DFT results

crystal & space group & case & functional & result \\
\hline
Sc2Ge2Te5 & P-3m1 & P-3m1 ordering, 14% unlike pairs & LDA & density of states within about 0.4 eV of the Fermi level 0.220 states/eV per atom \\
B6N5As & Amm2 & - & PBE+D3(BJ) & density of states within about 0.4 eV of the Fermi level 0.091 states/eV per atom \\
AlIn & Fd-3m & - & r2SCAN+rVV10 & density of states within about 0.4 eV of the Fermi level 0.433 states/eV per atom \\
WMo3S4Te4 & Pm & (001) in-plane biaxial strain of +1.5% & PBE+D3(BJ) & density of states within about 0.4 eV of the Fermi level 0.360 states/eV per atom; energy relative to the unstrained cell 5.425 meV/atom; mean in-plane stress, positive in tension 2.810 GPa \\